[PBEsol] Si7C5Ge2 (I-4m2), Bi substituting for Si (site 4 of 4), 7.14% Bi substitution: density of states within about 0.4 eV of the Fermi energy = 0.228 states/eV per atom
[r2SCAN] NbTi2C3 (P-3m1): volume per atom = 10.5 Å^3/atom
[rVV10] GaSF (Pnnm), sheet, 4-layer-thick film: electron effective mass m* = 0.30 m_e
[CAM-B3LYP] MgCdZn4Te6 (Pmm2): theoretical widest band gap in the vicinity of the Fermi level = 4.963 eV, theoretical energy gap between occupied and unoccupied states = 4.963 eV
[r2SCAN] TaNi14Ga (P4/mmm), neutral Ni vacancy (site 3 of 5), 32-atom cell: density of states within about 0.4 eV of the Fermi energy = 0.959 states/eV per atom, near-EF spin polarization = -63.45 %, total spin moment per cell = 12.81 μ_B, largest local magnetic moment (spin contribution) = 0.997 μ_B
[HSE06] MoRu4Co (P-6m2), (11-20) surface plane, 4.0 Å thick (remark: doubtful: it includes the strain energy of another functional's geometry): γ_surf = 2.63 J/m²
[r2SCAN] CoGaGe (F-43m), (1 1 0) surface plane, 5.9 Å thick: γ_surf = 1.33 J/m²
[HSE12] potassium uranate (I4/mmm): theoretical energy gap = 4.60 eV
[TM] Hf3N2O3 (Cm), P substituting for N (site 1 of 4), substituted fraction x = 1/8 (remark: doubtful: it includes the strain energy of another functional's geometry): substitutional energy = 3.80 eV
[LDA] copper molybdate-III (P-1), (0 0 1) surface plane, 17.4 Å thick (remark: not the ground state; doubtful: the run may have ended in a false, metastable or unconverged electronic or spin state): theoretical energy gap = 0.00 eV
[r2SCAN+rVV10] γ-indium monoselenide (R3m), Mn substituting for In (site 2 of 2), substituted fraction x = 1/14 (remark: doubtful: the moment doesn't fit the electron count, so bands are partly filled on this k-mesh): total spin moment per cell = 4.25 μ_B, largest local magnetic moment (spin contribution) = 4.218 μ_B
[rev-vdW-DF2] LaCoGeN (P4/nmm), (1 0 0) surface plane, 9.6 Å thick (remark: doubtful: it includes the strain energy of another functional's geometry): γ_surf = 1.67 J/m²
[LDA] magnesium orthovanadate (R-3m), (0001) surface plane, 13.7 Å thick (remark: doubtful: it includes the strain energy of another functional's geometry): γ_surf = 1.72 J/m²
[HISS] Y9In3O2 (P-3m1), Pb substituting for In (site 1 of 2), substituted fraction x = 1/6: density of states within about 0.4 eV of the Fermi energy = 0.722 states/eV per atom
[DD-RSH-CAM+SOC] ordered TiPtGe0.4Si0.6 (Imm2), Hf substituting for Ti (site 1 of 3), 10% Hf substitution: theoretical widest band gap in the vicinity of the Fermi level = 1.407 eV, theoretical energy gap between occupied and unoccupied states = 1.407 eV
[r2SCAN] Ru4BeSn7 (Cm), middle pair: minimum Be–Be separation = 3.031 angstrom